Compound	Symmetry	Case	Functional	Strain energy [meV per atom]	Average in-plane stress (σxx + σyy)/2 (tensile > 0) [GPa]
CsRbH4N2	Pm	-1.5% biaxial strain in the (001) plane	DFT-r2SCAN	0.613	-0.406
BaCdOSe	P63mc, #186	+1.5% biaxial strain in (0001), no Poisson relaxation	rMS-RPBEl	3.911	1.578